Calculated properties

Calculations on cubic Al3BN4 (P-43m, No. 215) with r2SCAN (remark: doubtful: it includes the strain energy of another functional's geometry) yield an excess enthalpy over a mechanical mixture of F-43m BN and F-43m AlN of 229.6 meV atom⁻¹. Calculations on tetragonal AlBN2 (P-4m2, No. 115) with rev-vdW-DF2 (remark: doubtful: it includes the strain energy of another functional's geometry) yield an excess enthalpy over a mechanical mixture of F-43m BN and F-43m AlN of 332.8 meV atom⁻¹.